Simulation summary

amorphous In-Ga-Zn oxide (In:Ga:Zn = 1:1:2), O atom (bonded to 2 In, 1 Ga and 1 Zn; 3.20 Å from the defect) at an O vacancy with one H 4.3 Å away (charge -1; as H on metal; the missing O was bonded to 2 In and 2 Zn; the metals nearest to the vacant site are In at 1.7 Å, Zn at 1.9 Å, Zn at 2.0 Å, Zn at 2.6 Å and Zn at 3.3 Å) / DFT (r2SCAN) (remark: not checked against measurements; a learned potential made the glass; it may ionize in a larger cell; metals trap two of the electrons, and in HSE06 such forms are almost never as stable as charge +1; includes a lasting rearrangement of the glass; without the cell's charged background, about 0.2 eV higher per unit of positive charge; with the core hole its sign may differ) / initial-state O 1s binding-energy shift (relative to its element's mean in the defect-free film) 0.22 eV / initial-state O 1s binding-energy shift (relative to the same atom without the defect) -0.61 eV
periclase (magnesia), Ag dopant on a Mg site, μ_tot(q = +2) = 1 μB, μ_tot(q = +1) = 2 μB / DD-r2SCAN + one-dimensional multiphonon theory with HSE06 coupling (remark: the carrier changes its orbital on the way; from an extrapolated curve; other routes probably dominate; depends on where the coupling is taken; such values missed their lab check badly, and real capture can be far faster) / direct multiphonon capture cross-section at 300 K (hole capture at charge +1) 3.5e-21 cm²
gaseous V(SiH3)3, name: tris(silyl)vanadium / binary-encounter-Bethe (BEB) theory on G0W0 levels//ωB97X-D3(BJ) (remark: not checked against measurements) / peak total electron-impact ionization cross section 20.4 Å² / electron energy at the peak of the ionization cross section 59 eV
otherwise clean Si(001)-2×1, band of the bend of SiH bonded to two Si and Sn (the higher in wavenumber of 2 such; one mode per cell) at the reacting site before the step H* + H* → H2(g) (at the two atoms of one dimer (Si-H and Sn-H)), 2.4 nm² cell / r2SCAN+rVV10 (remark: not checked against measurements) / infrared intensity (per cell, field normal to the surface) 0.0 km/mol
bulk rock salt (Fm-3m) GaN / r2SCAN on r2SCAN+rVV10 geometries (remark: not checked against measurements) / energy relative to the bulk wurtzite (P63mc) phase 929.5 meV per cation
the reaction HCOOH* → CHOH* + O* on Ru(0001) precovered with 1.9 (Cp) per nm², 1.59 nm² cell / r2SCAN+rVV10//rev-vdW-DF2 (remark: the same calculation in rev-vdW-DF2 missed its lab check on clean surfaces' barriers; an adsorbed state may be short-lived) / reverse activation barrier from the separately adsorbed products 1.42 eV
decomposition of surface-bound HCOOH to surface-bound CHOH and O on Mo(321) with 1.2 coadsorbed C6H6 per nm², periodic surface cell of 1.67 square nanometres / harmonic transition-state theory on optB88-vdW//rev-vdW-DF2 (remark: the same calculation in rev-vdW-DF2 missed its lab check on clean surfaces' barriers) / log10 of the forward rate constant in s⁻¹ (200 °C) 8.0 / log10 of the forward rate constant in s⁻¹ (300 °C) 8.9 / log10 of the forward rate constant in s⁻¹ (400 °C) 9.4 / log10 of the backward rate constant in s⁻¹ (300 °C, per site at unit coverages) -2.2
reaction H2* → 2 H* on Si-precovered (13.0 nm⁻²), Si-terminated NiSi2(111), periodic surface cell of 1.15 square nanometres / harmonic transition-state theory on r2SCAN+rVV10//rev-vdW-DF2 (remark: the same calculation in rev-vdW-DF2 missed its lab check on clean surfaces' barriers; the surface itself rearranges) / log10 of the forward rate constant in s⁻¹ (200 °C) 4.3 / log10 of the forward rate constant in s⁻¹ (300 °C) 5.2 / log10 of the forward rate constant in s⁻¹ (400 °C) 5.9 / log10 of the backward rate constant in s⁻¹ (300 °C, per site at unit coverages) 2.4 / log10 of the reaction probability per collision from the gas (300 °C) -6.6
α-AlF3(01-12) + 1 AlF3, ligand transfer F* + Hhfac → hfac* + HF, which hands hfac to the added Al atom (originally bonded to 5 F), in-plane supercell area: 1.92 nm2 / HSE06-D3(BJ)//r2SCAN+rVV10 (remark: not checked against measurements) / adsorption energy before reaction (negative if bound) -1.59 eV / reaction energy (from the separated reactants to the adsorbed products, before desorption) 0.51 eV / reaction energy (from the separated reactants to the separated products, in the surface's lowest form found) -0.37 eV
H2O2-induced oxidation in water of the Si–Ge linkage in a Si(GeH3)(OH)2–GeH3 cluster representing SiGe, 1 M etchant, +4 explicit H2O, multi-step oxidation / ωB97M-V/SMD//B3LYP-D4 (remark: this method missed its lab check) / Gibbs energy of the reactant complex relative to the separated reactants (25 °C) 15.8 kJ/mol / Gibbs energy of the first transition state relative to the separated reactants (Si-O forms and H transfer, 25 °C) 67.5 kJ/mol / Gibbs energy of the intermediate relative to the separated reactants (adduct, 25 °C) 65.1 kJ/mol / Gibbs energy of the second transition state relative to the separated reactants (Ge-O forms, Si-Ge breaks, O-O breaks and 2 H transfers, 25 °C) 84.4 kJ/mol / Gibbs energy of the product complex relative to the separated reactants (25 °C) -456.2 kJ/mol
cyclo[C(CH3)(SiCl2)CHCHCHCH]* → cyclo[C(CH3)(SiCl)CHCHCHCH]* + Cl* on the Si-terminated ZrSi2(021) surface (axes c < a < b) / harmonic transition-state theory on optB88-vdW//rev-vdW-DF2 (remark: the same calculation in rev-vdW-DF2 missed its lab check on barriers) / log10 of the forward rate constant in s⁻¹ (200 °C) 8.3 / log10 of the forward rate constant in s⁻¹ (300 °C) 9.0 / log10 of the forward rate constant in s⁻¹ (400 °C) 9.5 / log10 of the backward rate constant in s⁻¹ (300 °C, per site at unit coverages) 4.2
cubic cobalt disilicide (CoSi2) (space group No. 225), Cl randomly substituted for Co, concentration 17% on the cobalt sublattice, 5.8 per 100 sites overall, frozen ions, orientationally averaged / LDA + Kubo-Greenwood on PBEsol geometries (remark: many defects may have changed form on relaxing; not fully relaxed) / residual resistivity 199 μΩ cm / residual resistivity per defect concentration 34 μΩ cm per % of sites